Simulation summary

At the HSE06 hybrid DFT level, LiBrF<sub>2</sub> in No. 166 shows a theoretical direct band gap of 2.505 eV.

At the HSE06+D3(BJ) level, AlSH in No. 1 shows a volume of 18.4 Å^3/atom.